Computed values

## thallium bismuth telluride (space group R3̄m), Ni on the Bi site
r²SCAN+rVV10 with HSE06 band edges results
remark: further charges may be stable
unpaired electrons (charge -1): 2

## Ba₆SnNb₄O₁₈ (space group R3̄m), F on the O site, 18h site at (0.16, 0.84, 0.53)
r²SCAN with HSE06 band edges results
remark: further charges may be stable
zero phonon line (hole capture at charge 0): 3.94 eV
relaxation energy (hole capture at charge 0): 0.67 eV
mean phonon energy (hole capture at charge 0): 73 meV
lower bound on the Huang Rhys factor (hole capture at charge 0): 9.2
classical barrier to nonradiative capture (hole capture at charge 0): 4.00 eV
emission peak if radiative (hole capture at charge 0): 3.27 eV

## Bi1.8Sb0.2Te3 (space group R-3m), random alloy
HSE06 results
calculated band gap: 0.78 eV

## aluminum nitride, Ti–Sc defect pair (Ti_Al–Sc_Al)
HSE06 results
binding energy (positive if they attract) (Fermi level at the valence band's top): 0.07 eV
binding energy (positive if they attract) (Fermi level at mid-gap): 0.07 eV
binding energy (positive if they attract) (Fermi level at the conduction band's bottom): 0.25 eV
binding energy (positive if they attract) (between neutral defects): 0.09 eV

## rhombohedral lanthanum aluminate, N–Hf defect pair (N_O–Hf_Al)
r2SCAN results
lowest energy found relative to the nearest pair (charge 0, 4.14 Å apart): 0.31 eV
lowest energy found relative to the nearest pair (charge 0, 4.34 Å apart): 0.34 eV
lowest energy found relative to the nearest pair (charge 0, 4.35 Å apart): 0.34 eV

## Cr0.5Ni0.5Si (space group P213), random alloy
r2SCAN results
mixing energy: -10.9 meV/atom
interaction parameter: -0.087 eV per shared site
net spin moment: 0.13 μB/atom
density: 5.98 g/cm³
volume above Vegard's law: -1.1 %

## AgRuO₃ (011̄2) (space group R3̄), O termination above O
r2SCAN results
outer atoms move out from slab middle (O): -0.26 Å

## Y₂CoC (105) (space group Immm), a half layer of Y termination above a half layer of CoC, a half layer of Y and Y
r²SCAN+rVV10 results
surface energy: 1.34 J/m2

## LaCuS₂ (space group P2₁/c), interstitial S, Δμ at the growth limit of lowest defect ΔH_f
r²SCAN with HSE06 band edges results
remark: further charges may be stable
formation energy with Fermi level at valence band top (charge +2): 1.94 eV
formation energy with Fermi level at valence band top (charge +1): 1.48 eV
formation energy with Fermi level at valence band top (charge 0): 1.23 eV
formation energy with Fermi level at valence band top (charge -2): 4.59 eV

## In₆W₀.₇₅Te₀.₂₅O₁₂ (space group R3̄), chemically disordered alloy
r2SCAN results
energy of formation: -1.89 eV/atom

## MgFeCrO₄ (001) (space group Imma), a half layer of Mg termination above Cr₂O₄, from the bulk band edges
r²SCAN+U results
electron affinity: 3.35 eV

## CaRh₃B₂ (101̄0) (space group P6/mmm), a half layer of CaRh termination above B
r2SCAN results
surface energy: 2.06 J/m2

## AgMg2AlSe4 (space group I-42m), N on Se's site, in the growth that favours it most
r²SCAN+rVV10 with HSE06 band edges results
remark: further charges may be stable
formation energy with Fermi level in mid gap: 2.56 eV

## Y2Mo3O12 (space group P-421m), interstitial H
r²SCAN with HSE06 band edges results
remark: further charges may be stable
unpaired electrons (charge +1): 0.00
unpaired electrons (charge 0): 1

## YGaS₃ (space group Ama2), Zr on the Y site, Δμ at the growth limit of lowest defect ΔH_f
r²SCAN+rVV10 with HSE06 band edges results
remark: further charges may be stable
formation energy with Fermi level at valence band top (charge +1): -1.34 eV
formation energy with Fermi level at valence band top (charge 0): 0.68 eV

## Ga₃AlN₄ (space group Pm), N-on-Al antisite defect
HSE06 results
transition level above valence band (-1/-2): 3.51 eV
transition level below conduction band (-1/-2): 0.21 eV